Crystal	Case	Theory	Remark	Result
gas-phase reaction BH2OH → BHO + H2	-	CCSD(T)//PBE0-D3(BJ)	not checked against measurements	enthalpy change for the reaction at 298 K 41.2 kJ/mol
gas-phase reaction AlH2(MeCp) → AlH2 + MeCp	-	CCSD(T)//PBE0-D3(BJ)	not checked against measurements	enthalpy change for the reaction at 298 K 332.7 kJ/mol
gas-phase reaction Al(iPr)3 + NH3 → Al(iPr)2(NH2) + C3H8	-	CCSD(T)//PBE0-D3(BJ)	not checked against measurements	ΔH(298 K) of reaction -121.1 kJ/mol
gas-phase reaction CH3C(O)NCH2 → CH2CO + CH2NH	-	RPBE//PBE0-D3(BJ)	not checked against measurements	enthalpy change for the reaction at 298 K 89.5 kJ/mol
SnCl$_{4}$ + AlH$_{3}$ → SnHCl$_{3}$ + AlH$_{2}$Cl (gas-phase ligand exchange)	-	CCSD(T)//ωB97X-D3(BJ)	not checked against measurements	molar reaction enthalpy Δ$_{r}$H at T = 298 K -92.9 kJ/mol
gas-phase reaction SiMe3Cl + NH3 → SiMe2Cl(NH2) + CH4	-	ωB97M-V//PBE0-D3(BJ) in PySCF	-	ΔH(298 K) of reaction -63.3 kJ/mol
the gas-phase protolysis MoH2Cp2 + HI → MoHCp2I + H2	-	r2SCAN-D4//ωB97X-D3(BJ)	the same calculation in ωB97M-V missed its lab check on transition metals' reaction enthalpies	molar reaction enthalpy Δ$_{r}$H at T = 298 K -73.8 kJ/mol
the gas-phase reaction CH2CHNCH2 → CH2CNCH2 + H	-	optB88-vdW//PBE0-D3(BJ)	not checked against measurements	enthalpy change for the reaction at 298 K 382.6 kJ/mol
the gas-phase abstraction Ru(CH3)Cp(CO)2 + H → Ru(CH2)Cp(CO)2 + H2	-	PW6B95-D3(BJ)//ωB97X-D3(BJ)	the same calculation in ωB97M-V missed its lab check on transition metals' reaction enthalpies	molar reaction enthalpy Δ$_{r}$H at T = 298 K -17.8 kJ/mol
gas-phase oxidative addition Rh(C2H4)(acac) + NH3 → RhH(C2H4)(acac)(NH2)	acac: acetylacetonate	r2SCAN-D4//ωB97X-D3(BJ)	the same calculation in ωB97M-V missed its lab check on transition metals' reaction enthalpies	molar reaction enthalpy Δ$_{r}$H at T = 298 K -53.9 kJ/mol
gas-phase reaction BBr3 + H2O → BBr2(OH) + HBr	-	ωB97M(2)//PBE0-D3(BJ)	-	ΔH(298 K) of reaction -66.4 kJ/mol
gas-phase reaction InF3 + NH3 → InF2(NH2) + HF	-	PBE0-D3(BJ)	not checked against measurements	ΔH(298 K) of reaction 21.3 kJ/mol; entropy of reaction at 298 K and 1 bar 7 J/(mol K)